HSE06 hybrid DFT run on an O vacancy with added NH near the interface of amorphous Al2O3 on amorphous InGaZnO4, 1.5 Å into the amorphous InGaZnO4 from interface 1 (remark: one site in one model; a nearby site is lower; a lower state of another sort isn't counted; a lower structure may be missing; the passivant doesn't stay bonded at the defect; includes a wider rearrangement of the stack; an unsure charge correction; not checked against measurements) finished: passivation reaction energy (negative if exothermic) exchanging atoms with N2 molecules and H2 molecules (Fermi level at mid-gap of amorphous InGaZnO4) = -1.36 eV, passivation reaction energy (negative if exothermic) from NH3, releasing H2 (Fermi level at mid-gap of amorphous InGaZnO4) = -0.25 eV
r2SCAN meta-GGA run on V_O with NH added near the interface between amorphous Al2O3 and β-Ga2O3(-201), at a depth of 1.1 Å inside the β-Ga2O3, measured from interface 1 (remark: one site in one model; not checked against measurements) finished: passivation reaction energy (negative if exothermic) exchanging atoms with N2 molecules and H2 molecules (Fermi level at mid-gap of β-Ga2O3) = -1.77 eV, passivation reaction energy (negative if exothermic) from NH3, releasing H2 (Fermi level at mid-gap of β-Ga2O3) = -0.78 eV
r2SCAN meta-GGA run on Si_3≡Si• plus NH2 near the Si(001) interface with HfO2, 0.7 Å deep in Si, interface 2, bottom Si(001)/HfO2 interface (remark: one site in one model; the site was built around H, so may be tight; a lower structure may be missing; the passivant also bonds to other atoms; its depth differs with its charge; not checked against measurements) finished: passivation reaction energy (negative if exothermic) exchanging atoms with N2 molecules and H2 molecules (Fermi level at mid-gap of Si) = -2.75 eV, passivation reaction energy (negative if exothermic) from NH3, releasing 1/2 H2 (Fermi level at mid-gap of Si) = -1.77 eV